DFT results

crystal, case, functional, remark, IR intensity per cell from the dynamic dipole normal to the surface [km/mol]
α-cristobalite SiO₂(101) with a single-silanol density of 4.9 nm⁻², "band of the O-H stretch of OH bonded to Si (one mode per cell) at the reacting site before the step O-MoOCl3* + H → O-MoOCl2* + HCl (earlier: MoOCl4 binds at O-H and loses Cl as HCl), simulation cell of 1.6 nm²", DFT-PBEsol, not checked against measurements, 9.1